Calculated properties

Calculations on gaseous BCl(OMe) (name: chloro(methoxo)boron) with binary-encounter-Bethe (BEB) theory on Hartree-Fock orbitals with an ωB97M-V threshold (remark: this method missed its lab check) yield a peak total electron-impact ionization cross section of 8.90 Å².
With binary-encounter-Bethe (BEB) theory on G0W0 levels//ωB97X-D3(BJ), we obtain for gaseous La(CF3)2 (name: bis(trifluoromethyl)lanthanum) (remark: not checked against measurements) a peak total electron-impact ionization cross section of 16.3 Å² and an electron energy at the peak of the ionization cross section of 96 eV.
Calculations on gaseous ReMe4 (name: tetramethylrhenium) with binary-encounter-Bethe (BEB) theory on G0W0 levels//ωB97X-D3(BJ) (remark: not checked against measurements) yield a peak total electron-impact ionization cross section of 21.7 Å² and an electron energy at the peak of the ionization cross section of 66 eV.
Calculations on gaseous W(CO)4(NH3) (name: amminetetracarbonyltungsten) with binary-encounter-Bethe (BEB) theory on G0W0 levels//ωB97X-D3(BJ) (remark: not checked against measurements) yield a peak total electron-impact ionization cross section of 22.9 Å² and an electron energy at the peak of the ionization cross section of 80 eV.
Calculations on gaseous SnO (name: tin monoxide) with binary-encounter-Bethe (BEB) theory on G0W0 levels//ωB97X-D3(BJ) (remark: this method missed its lab check) yield a peak total electron-impact ionization cross section of 6.14 Å².
Calculations on gaseous Si(NH2)(OMe) (name: amido(methoxo)silicon) with binary-encounter-Bethe (BEB) theory on Hartree-Fock orbitals with an ωB97M-V threshold (remark: this method missed its lab check) yield a peak total electron-impact ionization cross section of 9.90 Å².
Calculations on gaseous GaMeF2 (name: difluoro(methyl)gallium) with binary-encounter-Bethe (BEB) theory on Hartree-Fock orbitals with an ωB97M-V threshold (remark: this method missed its lab check) yield a peak total electron-impact ionization cross section of 7.05 Å².
Calculations on gaseous WCl4Br (name: bromotetrachlorotungsten) with binary-encounter-Bethe (BEB) theory on G0W0 levels//ωB97X-D3(BJ) (remark: not checked against measurements) yield a peak total electron-impact ionization cross section of 22.8 Å² and an electron energy at the peak of the ionization cross section of 67 eV.